Within r2SCAN, scandium neptunium oxide (Sc2NpO6) (P42/mnm) is found to have a bulk over shear modulus of 2.31, a longitudinal sound speed of 6.59 km/s, a transverse sound speed of 3.45 km/s, a mean sound speed of 3.86 km/s, a Debye temperature of 492 K and a minimum lattice thermal conductivity of 1.4 W/(m K).

europium ruthenium hydride (Eu2RuH6) (Fm-3m) was studied in r2SCAN, where its bulk over shear modulus equals 1.69, its longitudinal sound speed equals 3.93 km/s, its transverse sound speed equals 2.26 km/s, its mean sound speed equals 2.51 km/s, its Debye temperature equals 330 K and its minimum lattice thermal conductivity equals 0.92 W/(m K).

SrCa2Mg2 intermetallic (P21/m) was studied in r2SCAN (remark: metallic, and in good metals electrons carry most of the heat), where its bulk over shear modulus equals 2.19, its longitudinal sound speed equals 4.16 km/s, its transverse sound speed equals 2.22 km/s, its mean sound speed equals 2.48 km/s, its Debye temperature equals 223 K and its minimum lattice thermal conductivity equals 0.44 W/(m K).

Fe3Ga (Pm-3n) was studied in r2SCAN (remark: metallic, and in good metals electrons carry most of the heat), where its bulk over shear modulus equals 2.82, its longitudinal sound speed equals 5.15 km/s, its transverse sound speed equals 2.53 km/s, its mean sound speed equals 2.84 km/s, its Debye temperature equals 366 K and its minimum lattice thermal conductivity equals 1.1 W/(m K).